Computed values

r²SCAN on r²SCAN+rVV10 geometries gives Al in place of Hf at the head-to-tail 90° domain wall on (011) in polar orthorhombic (Pca21) HfO2 (a twin that exchanges b and c, by the operation (a,c,b), charge -1, defect at (0.5, 0.5, 0) of the non-polar parent's cell, one defect per 74 Å² of wall) (remark: not checked against measurements; the two domains differ here, though by symmetry they shouldn't; the periodic cell distorts the wall's potential step; uncorrected for its images' field, which can attract the wall) a size of its energy difference between the two domains of 0.041 eV. HSE06 on r²SCAN geometries predicts that an O atom (bonded to 2 In and 1 Zn; 3.29 Å from the defect) at an O vacancy (charge +2; the missing O was bonded to 1 In, 1 Ga and 1 Zn; nearest metals Zn at 2.2 Å, In at 2.2 Å, Ga at 2.3 Å, Zn at 3.3 Å and In at 3.4 Å) in amorphous In-Ga-Zn oxide (In:Ga:Zn = 4:2:3) (remark: such values missed their lab check; a learned potential made the glass) has a quadrupole coupling C_Q of ¹⁷O of 5.12 MHz. HSE06 ΔSCF on r²SCAN+rVV10 geometries predicts that a Si atom (bonded to 2 H and 2 C) of gaseous dimethylsilane (SiH2Me2) (free molecule) has a core-level Si 2p3/2 binding energy (from the vacuum level, calibrated to one measured line) of 106.29 eV and a core-level Si 2p3/2 binding-energy shift (relative to Si bonded to 4 H in gaseous SiH4) of -0.81 eV. rev-vdW-DF2 predicts that OSiO on Al/Co-terminated CoAl(110) has a net Bader charge on the adsorbate of -1.21 e, a work function change on adsorption (one adsorbate per 0.91 nm²) of 0.48 eV and a highest harmonic wavenumber of the adsorbate of 997 cm-1. PBEsol on r²SCAN+rVV10 geometries gives Be_Al at the 180° (10-10) domain wall in wurtzite AlN (IDB* zigzag inversion boundary, net charge -1 on the defect, defect density on the wall 1 per 185 Å²) (remark: not checked against measurements; uncorrected for its images' field, which can attract the wall) a binding energy to the wall (positive if they attract) of 0.145 eV and a size of its energy difference between the two domains of 0.000 eV. PBE0-D3(BJ)//ωB97X-D3(BJ) predicts that gaseous SiMe2(NMe2) (name: (dimethylamido)dimethylsilicon) (remark: not checked against measurements) has a vertical ionization energy of 6.45 eV, an adiabatic ionization energy of 5.48 eV, a vertical electron affinity of 0.07 eV, an adiabatic electron affinity of 0.70 eV and an anion vertical detachment energy of 1.47 eV. rev-vdW-DF2 predicts that Si_i (within the layer) in free-standing single-layer MoSi2N4 (remark: the same atoms are lower as another defect; such values missed their lab check) has a transition level above valence band (+1/0) of 0.26 eV, a transition level below conduction band (+1/0) of 1.50 eV, a transition level relative to the vacuum level (+1/0) of -5.32 eV, a transition level above valence band (0/-1) of 1.83 eV, a transition level below conduction band (0/-1) of -0.07 eV and a transition level relative to the vacuum level (0/-1) of -3.75 eV. HSE gives Pca2₁ Hf0.5Zr0.5O2 with 6.25% Sc on cation sites, compensated by vacancies on 1.56% of O sites (mechanically free, single Hf15Zr15Sc2O63 SQS, monodomain, long axis as 1, polarization as 3, sign of P taken from the fluorite reference) (remark: not checked against measurements) an elastic constant C11 of 356 GPa, an elastic constant C22 of 402 GPa, an elastic constant C33 of 403 GPa, an elastic constant C23 of 131 GPa, an elastic constant C13 of 104 GPa and an elastic constant C12 of 137 GPa. r²SCAN + transition-state theory predicts that an O vacancy in amorphous InGaZnO4 (cooled at 3 K/ps) (168-atom sample no. 8) (remark: a learned potential made the glass; not checked against measurements; corrected for the glass's own relaxation) has an activation energy of the defect's diffusivity (charge +2, 100 to 400 °C) of 1.60 eV and a log10 of the diffusivity's Arrhenius prefactor in cm²/s (charge +2, 100 to 400 °C) of -1.8. PBE0-D3(BJ)/SMD//B3LYP-D4 predicts that In-P bond oxidation by H2O2 + H3O⁺ (aqueous, In(OH)2(H2O)-PH2 cluster as a model for InP) (nonconcerted oxidation, 3 additional explicit H₂O, 1 M preformed etchant complex) (remark: this method missed its lab check; the metal has fewer neighbors than in many solids, so may react far more easily than its film; the metal may hold too few waters; ωB97M-V's barriers on metals are below measured ones) has a Gibbs energy barrier at 25 °C (largest rise from the reactants or any minimum reached first, even off the path) of 96.0 kJ/mol and a log10 of the Eyring rate per bond in s⁻¹ (25 °C, 1 mol/L of preassociated etchant) of -4.0. r²SCAN + dilute-defect thermodynamics with r²SCAN vibrations predicts that interstitial Ni in Ni5Al3 (Cmmm) (Ni-Ni dumbbell on Ni's site, oriented about ⟨010⟩, with the a axis shorter than b) (remark: not checked against measurements) has a log10 of the equilibrium concentration per lattice site at 400 °C (stoichiometric crystal) of -25.9, a log10 of the equilibrium concentration per lattice site at 400 °C (0.2 at.% excess Al) of -26.4 and a log10 of the equilibrium concentration per lattice site at 400 °C (0.2 at.% excess Ni) of -25.5. RPBE//r²SCAN+rVV10 gives the removal of one surface atom as AlCl3(g) on Al(110) surface carrying 17.8 adsorbed chlorine atoms per nm², with no termination before adsorption (lateral cell area of 0.90 nm²) (remark: not checked against measurements; a rebuilt layer, which a real surface needn't reach; an upper bound) a removal energy (at the easiest site found, with any ligands taken from the surface) of -0.95 eV. ωB97X-D3(BJ) gives gaseous RuHF⁺ (quartet, cation of: fluorohydridoruthenium) a zero-point energy of 0.223 eV. ωB97M-V//r²SCAN+rVV10 gives the reaction AlMe3 → AlMe2* + Me* (AlMe3 = trimethylaluminium) on amorphous Al2O3 with 7.2 OH per nm² (1.11 nm² cell) (remark: r2SCAN+rVV10 missed its lab check on barriers; includes a surface proton's move; one patch of a glass that a learned potential made; other bonds change too; the slab has a lower form) an activation barrier (from the adsorbed state) of 0.61 eV. HSE06 on r²SCAN geometries gives an ordered alloy with Al on 1 of 4 Ga sites in GaN (P63mc) (wurtzite, charge-neutral Ga3AlN4 cell, space group P3m1, Al occupying entire (0001) planes, (10-10)[-12-10] shear with all other stress components relaxed) (remark: on a coarse k-mesh that may miss the band edges) a band gap (from the highest filled to the lowest empty level, so zero if the guest adds carriers, at r2SCAN's highest stress) of 2.78 eV. HSE06 on r²SCAN geometries predicts that an O atom (bonded to 3 In; to 4 In without the defect; 2.90 Å from the defect) at interstitial H (charge -1; as a hydroxyl; nearest metals In at 2.4 Å, In at 2.5 Å, In at 2.6 Å, In at 2.8 Å and In at 3.1 Å) in a-In2O3 (remark: such values missed their lab check; a learned potential made the glass; the structure isn't a minimum in HSE06; metals trap two of the electrons, and in HSE06 such forms are almost never as stable as charge +1; includes a lasting rearrangement of the glass) has a quadrupole coupling C_Q of ¹⁷O of 5.09 MHz. PBEsol (partly with r²SCAN force constants) + T-matrix and Boltzmann transport predicts that a molybdenum dopant on an aluminum site in wurtzite AlN (P63mc) (charge state +1, 2 unpaired electrons, free-carrier scattering neglected, defect concentration 1 × 10²⁰ cm⁻³) (remark: the same calculation in r2SCAN missed its lab check on dopants that give free carriers; the defect's scattering is probably a little low; leaves out scattering by the defect's spin or reorientation) has a lattice thermal conductivity at 300 K (perpendicular to c) of 122 W/(m K) and a lattice thermal conductivity at 300 K (along c) of 119 W/(m K). r²SCAN+rVV10 predicts that one Cd atom on free-standing pristine monolayer h-BN (where it lands, in a periodic sheet of 72 atoms) has a highest filled level relative to the vacuum (on the atom's side) of -5.71 eV and a lowest empty level relative to the vacuum (on the atom's side) of -1.11 eV. rev-vdW-DF2 predicts that the band of the skeletal bend at OH bonded to two Sr and Ti (mixed with the skeletal bend at OH bonded to two Sr; 3 modes per cell) on hydroxylated tetragonal SrTiO3(001), SrO-ended, with 3.3 OH that bridge two Sr and 3.3 lattice OH per nm² (lateral cell size 1.2 nm²) (remark: not checked against measurements; the real surface's full reconstruction is left out; less sure, as it couples to atoms that were held) has an infrared intensity (per cell, field normal to the surface) of 1.8 km/mol. RPBE predicts that W at the coincidence interface of Ru(0001) with Al-terminated α-Al2O3(0001) (interfacial solute density of one atom per 0.76 nm², 3:1 surface cells in coincidence at 30°, Al2O3 side strained by -1.6% and -1.6%) (remark: the same calculation in r2SCAN missed its lab check; an idealized interface, with no sites tried inside the Al2O3; the cell's two interfaces act on each other across the thin layer) has a Rice-Wang change in the work of separation per solute atom (negative if embrittling) (solute on the Ru fracture surface) of 0.03 eV. BEEF-vdW on rescaled rev-vdW-DF2 geometries gives a substitutional B impurity at a lattice site 3.6 Å beneath the (100) surface of Cu (remark: the same calculation in rev-vdW-DF2 missed its lab check on pure metals) a substitution energy (B taken from gaseous BH3 minus 3/2 H2, Cu returned to solid Cu) of 1.03 eV and a segregation energy (from the like site 5.4 Å deep, negative if this site is favored) of -0.01 eV. r²SCAN+rVV10 gives the reaction HI(g) → I(surface) + 1/2 H2(g) on I-covered NiAl(110) at a coverage of 1.1 I atoms/nm², starting from the clean surface (lateral cell area of 0.92 nm²) (remark: this method missed its lab check) a mean reaction energy (from zero up to this coverage) of -1.77 eV. transition-state theory on optB88-vdW//r²SCAN+rVV10 gives the reaction Ru(tmm)(CO)3 → Ru(tmm)(CO)2* + CO* (Ru(tmm)(CO)3 = tricarbonyl(trimethylenemethane)ruthenium) at a full inhibitor layer of ethanol (bound by EtOH → C2H5O* + ½ H2; 5.4 per nm²) on clean cobalt (0001) surface (in-plane cell area 1.47 nm², pressure of the gas 10 Pa) (remark: not checked against measurements; from a constrained structure, not a true saddle; the inhibitors move aside, over an unknown barrier; the top may be a constrained point on the way into the layer; with estimated vibrations) a log10 of the rate constant of the reaction from the adsorbed state in s⁻¹ (250 °C) of -3.1. rev-vdW-DF2//r²SCAN+rVV10 gives AlMe3 adsorbed on bare monoclinic HfO2(-111) (associative (non-dissociative) adsorption at 0.76 nm⁻²) (remark: not checked against measurements; counts from the monomer, though the vapour can be largely dimers) an adsorption energy (negative if bound) of -1.98 eV. HSE06 on r²SCAN geometries gives an In atom (bonded to 5 O at 2.05 to 2.36 Å) in amorphous oxide of In and Zn in the atomic ratio 1:1 (pristine, quenched model 4) (remark: such values missed their lab check, which had only other elements; a learned potential made the glass) a quadrupole coupling C_Q of ¹¹⁵In of 287 MHz. GGA-PBEsol predicts that fluorine at an interstitial site in bixbyite Sc2O3 (in the lowest-energy configuration along its migration path) (remark: not checked against measurements) has a relaxation volume (charge -1, Fermi level at the valence band top) of 6.5 Å³ and a relaxation volume (charge -1, Fermi level at the conduction band bottom) of 5.5 Å³. HSE06 on r²SCAN+rVV10 geometries gives an AP-stacked MoS2/WS2 vdW heterobilayer (bottom → top, AbA BaB) (sites labeled bottom to top, uppercase for anions and lowercase for cations, strained to the same lattice parameter) (remark: not checked against measurements) a valence band maximum relative to the vacuum above (at Γ) of -5.832 eV, a share of the valence band maximum on layer 1 from the bottom of 37 %, a share of the valence band maximum on layer 2 from the bottom of 63 %, a conduction band minimum relative to the vacuum above (at K) of -4.198 eV, a share of the conduction band minimum on layer 1 from the bottom of 100 % and a share of the conduction band minimum on layer 2 from the bottom of 0.00 %. r²SCAN predicts that LiNbO3 (R3c) (LiNbO3 prototype, [0001] tensile loading, all other stresses zero) (remark: past the first instability in r2SCAN) has a stiffness of the softest long-wavelength acoustic wave (at 12.5% tensile strain) of -5.2 GPa, a stiffness of the softest long-wavelength acoustic wave (at 15% tensile strain) of -21.5 GPa and a stiffness of the softest long-wavelength acoustic wave (at 17.5% tensile strain) of -39.2 GPa. rev-vdW-DF2 predicts that the reaction MoF5* + SiI3* → MoF4* + SiFI3* on Si-terminated Mo3Si(110) (remark: this method missed its lab check) has an activation barrier from the separately adsorbed reactants of 1.26 eV. r²SCAN-D4/SMD//B3LYP-D4 with no outer waters gives the aqueous equilibrium [CrCl(H2O)5]²⁺ + Cl⁻ ⇌ [CrCl2(H2O)4]⁺ + H2O (remark: the same calculation in ωB97M-V/SMD missed its lab check; the method's mean absolute error on like measurements is 8.8 log units) a log10 of the binding constant at 25 °C of 11.2. LAK + Boltzmann transport with a constant mean free path predicts that Nb2PdS6 (C2/m) (relaxed using the r2SCAN functional, b the shortest axis and a the longest) (remark: the same calculation in r2SCAN missed its lab check; without dispersion, so weakly bound layers or chains may lie too far apart; its Fermi surface is small, so slight doping could change this greatly; it has a gap, or nearly one, in some functional, so may be no metal; the mean Hall coefficient's sign depends on the scattering that is assumed; so anisotropic that a polycrystal's value can lie far from the mean; numerically unsure, as it hardly conducts in one direction) has an apparent carrier density from the size of the mean Hall coefficient at 295 K of 0.0430 ×10²² cm⁻³. transition-state theory on optB88-vdW//r²SCAN+rVV10 gives RuO4 adsorbed on a full inhibitor layer of butanoic acid (bound by nPrCOOH + NH2* → C4H7O2* + NH3; 4.3 per nm²), less one molecule per cell, on a-Si3N4 surface bearing 4.3 NH2 groups and 4.3 NH groups per nm² (lateral cell area: 1.16 nm²) (remark: not checked against measurements; one patch of a glass that a learned potential made; the slab has a lower form; with estimated vibrations) a Arrhenius activation energy of molecular desorption (250 °C) of 0.44 eV, a log10 of the rate constant of molecular desorption in s⁻¹ (150 °C) of 10.2, a log10 of the rate constant of molecular desorption in s⁻¹ (250 °C) of 11.2 and a log10 of the rate constant of molecular desorption in s⁻¹ (350 °C) of 11.9.